Calculated properties

When TaWNb2Si4As4 (space group I4mm) is calculated with DFT-r2SCAN, the bulk modulus is 170 GPa.